## Cd2Ga2GeO8Zn (#8)
PBE+D3(BJ) results
remark: doubtful: it includes the strain energy of another functional's geometry
energy of mixing from Cd3Ga2GeO8 and Zn3Ga2GeO8 in the Cm structure: -13.94 meV/atom